First-principles data

## Au3 Fe2 Ir4 (C2/m)
PET-OMat-S (machine-learned potential) results
remark: without LO-TO splitting
top optical phonon: 202 cm⁻¹

## Al1 Au2 B1 Se4 (I-4)
PBEsol results
remark: doubtful: the gap is so narrow that the bands may be inverted
mean electron mass: 0.05 electron masses

## Fe1 Ge1 Sn2 Sr1 (I4mm)
PBEsol+DMFT results
largest lasting moment of a d shell in the paramagnet: 0.952 μB
largest instantaneous moment of a d shell: 1.960 μB
mass enhancement of the quasiparticles: 1.731

## Cu3 Pt4 W1 (I4/mmm)
HSE12s results
theoretical band gap: 0.00 eV